Computed values

We ran r2SCAN+rVV10 on an N atom (bonded to 2 C and Hf, and to Si of the surface; one of 2 alike) of intact adsorbed Hf(NMe2)4 on bare β-Si3N4(10-10) (coverage 0.76 per nm²) (remark: at best metastable, as a reacted form is lower; a bond of the surface opens) and found that its min. N-C bond distance is 1.48 angstrom, its longest N–C bond length is 1.50 angstrom, its N–Hf bond length is 2.25 angstrom, its N–Si(surf) bond length is 1.85 angstrom and its vertical distance above the highest heavy atom of the adsorbate-free surface is 2.2 angstrom.
We ran r2SCAN+rVV10 on an N atom (in C8H18N2Ni; bonded to 2 C and Ni; one of 2 alike) of the adsorbed product of the step Si-H* + Ni(iPr-amd)2 → Si-Ni(iPr-amd)* + HiPr-amd (iPr-amd = N,N'-diisopropylacetamidinato) on Si(100)-(2×1), with one H on each dimer atom (coverage 0.85 per nm²) (remark: the product may have lower forms) and found that its min. N-C bond distance is 1.33 angstrom, its longest N–C bond length is 1.45 angstrom, its N–Ni bond length is 1.94 angstrom and its vertical distance above the highest heavy atom of the adsorbate-free surface is 3.5 angstrom.
We ran r2SCAN+rVV10 on an N atom (in C4H12NSi; bonded to 2 C and Si, and to Zn of the surface) of the adsorbed product of the step SiH2(NEt2)2 → SiH2(NEt2)* + NEt2* on bare w-ZnO(101̄0) (0.75 nm⁻² coverage) (remark: the product may have lower forms) and found that its min. N-C bond distance is 1.49 angstrom, its longest N–C bond length is 1.50 angstrom, its N–Si bond length is 1.78 angstrom, its N–Zn(surf) bond length is 2.11 angstrom and its vertical distance above the highest heavy atom of the adsorbate-free surface is 1.8 angstrom.
We ran r2SCAN+rVV10 on an N atom (in C2H6N; bonded to 2 C, and to 2 Cu of the surface) of the adsorbed product of the step Ta(NMe2)5 → Ta(NMe2)4* + NMe2* on uncovered (111) face of copper (1.14 nm⁻² coverage) (remark: the product may have lower forms) and found that its min. N-C bond distance is 1.45 angstrom, its longest N–C bond length is 1.46 angstrom, its length of the shortest bond from nitrogen to surface copper is 2.03 angstrom, its length of the longest bond from nitrogen to surface copper is 2.05 angstrom and its vertical distance above the highest heavy atom of the adsorbate-free surface is 1.8 angstrom.